Simulation summary

| Crystal | System | Method | Remark | Theoretical band gap (counting any defect levels) [eV] |
|---|---|---|---|---|
| Hf0.5Zr0.5O2 + 12.5 at.% Gd (cation basis), orthorhombic Pbca, antipolar, with 3.12% of O sites empty to balance the dopant charge | epitaxially strained to the (001) plane of the polar phase at +2% biaxial strain, in its own lowest-energy orientation, single Hf14Zr14Gd4O62 SQS | PBEsol | not checked against measurements; 4f levels left out | 3.75 |
| rock-salt Al0.75Sc0.25N co-doped with 2.08 at.% Mg and 2.08 at.% Hf (cation basis) | zero stress, one Al34Sc12HfMgN48 special quasirandom structure (SQS) | r²SCAN | the same calculation in HSE06 missed its lab check | 2.02 |